According to r2SCAN ΔSCF on r2SCAN+rVV10 geometries, an O atom (bonded to Mo, and to Zn of the surface) of intact adsorbed MoO2Cl2 on amorphous InGaZnO4 with 6.9 OH groups/nm² (surface coverage 0.86 nm⁻²) (remark: not checked against measurements; one small patch, and a learned potential made the glass; the surface is metastable, as it has a lower form; partly dissociated, with a bond stretched by over 18%; at best metastable, as a reacted form is lower; a bond of the surface opens) has an O 1s core-level shift with respect to Mo-bound O in gaseous MoO2Cl2 of -2.55 eV, an initial-state part of BE(O 1s) − BE(1s of Mo-bonded O in MoO2Cl2 gas) of -1.06 eV and a final-state relaxation contribution to the O 1s chemical shift from oxygen bonded to molybdenum in the free MoO2Cl2 molecule of -1.49 eV.